Within DFT (PBEsol), a neutral indium-on-antimony antisite (site 2 of 3) in In₅AlAs₃Sb₃ [P3m1] (36-atom cell, from the pure elements) is found to have a ΔE_f of 1.29 eV.
Within MS-B86bl, a neutral Co vacancy (site 2 of 2) in VCo4Al5 [P4/mmm] (40-atom cell, from the pure elements) (remark: doubtful: it includes the strain energy of another functional's geometry) is found to have a ΔE_f of 1.58 eV.
A neutral hafnium monovacancy (site 3 of 3) in Hf₃MoC₂Si₂ [P3m1] (32-atom cell, from the pure elements) was studied in HSE06 hybrid DFT (remark: doubtful: it includes the strain energy of another functional's geometry), where its ΔE_f equals 5.07 eV.
Within HSE06 hybrid DFT, a neutral nitrogen monovacancy (next to 1 In, 3 Sc and 2 Y) in YSc₂InN₄ [C2/m] (32-atom cell, from the pure elements) (remark: doubtful: it includes the strain energy of another functional's geometry) is found to have a ΔE_f of 3.15 eV.
A neutral nitrogen monovacancy (next to 4 In) in In₃AlN₄ [Pmm2] (32-atom cell, from the pure elements) was studied in WC (remark: doubtful: it includes the strain energy of another functional's geometry), where its ΔE_f equals 1.75 eV.
A neutral Ge vacancy (site 3 of 3) in La2Rh3ZnGe4 [P-4m2] (30-atom cell, from the pure elements) was studied in r2SCAN+D3(BJ)-ATM (remark: doubtful: it includes the strain energy of another functional's geometry), where its ΔE_f equals 1.90 eV.
A neutral phosphorus monovacancy in Al₄PAs₃ [Pm] (32-atom cell, from the pure elements) was studied in r2SCAN meta-GGA, where its ΔE_f equals 4.74 eV.
Within PET-OMat-S (machine-learned potential), a neutral indium monovacancy (site 2 of 2) in CaIn₆Ga [P4/mmm] (32-atom cell, from the pure elements) is found to have a ΔE_f of 0.56 eV.